DFT results

At the GGA-PBE level, YInSc2Al2N6 (C2, monoclinic) shows a shortest In nearest-neighbour distance of 2.263 Å and a longest In–X distance (X = first-shell neighbor) of 2.388 Å.
At the r²SCAN level, Ni (-0.5% biaxial strain in the (111) plane) shows a magnetic moment per atom of 0.72 μB per atom. Experimentally, unstrained Ni (fcc, Fm-3m) has a saturation moment per atom of 0.6 μB.
According to WC, FeCo2Te4 (C2/m, monoclinic) has a magnetic moment per atom of 0.20 μB per atom.
At the GGA-PBEsol level, CSn3O8 (R3m, rhombohedral) shows a heat of formation of -0.98 eV atom⁻¹.
At the GGA-PBE level, rock-salt TaC (Fm-3m) shows a mean density of states in a window of roughly ±0.2 eV centred on E_F of 0.321 states/eV per atom, an average Fermi velocity of 9.431 10⁵ m/s, a Voigt–Reuss–Hill shear modulus of 218.5 GPa, a modulus of elasticity (Hill average) of 535.8 GPa, an elastic constant C11 of 720.1 GPa and an elastic constant C12 of 129.5 GPa. Experimentally, it has a shear modulus of 220 GPa (B1, 300 K), a Young's modulus of 560 GPa, a C11 of 550 GPa (B1, single crystal, neutron data) and a C12 of 150 GPa (B1, single crystal, neutron data).
At the LDA level, Pb2SeTe (Pm) (remark: doubtful: it includes the strain energy of another functional's geometry) shows a heat of formation of -0.40 eV atom⁻¹.
At the GGA-PBE level, a nanosheet of ordered Ti0.5Zr0.5BiBr shows a DOS spin polarization near E_F of 12.55 % and a highest spin moment of any atom of 0.320 μ_B.
According to GGA-PBE, AgCdInSb2 (Cmc21, orthorhombic) (+2% biaxial strain in the (001) plane, other dimensions held) has a nearest-neighbor distance averaged over all atoms of 2.947 Å, a shortest In nearest-neighbour distance of 2.999 Å and a longest In–X distance (X = first-shell neighbor) of 3.207 Å.
At the GGA-PBEsol level, zinc-blende CdO (+1% biaxial strain in the (110) plane) shows a density of 6.489 g/cm³, a nearest-neighbor distance averaged over all atoms of 2.201 Å, a shortest O nearest-neighbour distance of 2.201 Å, a longest O–X distance (X = first-shell neighbor) of 2.203 Å and a lattice strain perpendicular to the (110) planes of -1.319 %. In the lab, unstrained CdO (Fm-3m) shows a density of 8.15 g/cm³ (293 K, crystalline).
At the GGA-PBE level, ordered HgTe0.5S0.5 (R-3m, rhombohedral) shows a V/N of 25.3 Å^3/atom.
At the PBE+U level, NaMn2InTe4 (I-42m) shows a magnetic moment per atom of 0.00 μB per atom.
According to r²SCAN+rVV10, SnHfSSe3 (P3m1, trigonal) (remark: doubtful: it includes the strain energy of another functional's geometry) has a heat of formation of -1.08 eV atom⁻¹.